Calculated properties

- a-InZnO (In:Zn = 1:3), O atom (neighbours Zn at 1.90 Å (which has 4 O), Zn at 1.98 Å (4 O), Zn at 2.04 Å (4 O), Zn at 2.05 Å (5 O)), sample 5, generated by quenching, no defect introduced: r2SCAN ΔSCF (remark: not checked against measurements; a learned potential made the glass) O 1s BE shift vs. mean O BE of the defect-free film -0.24 eV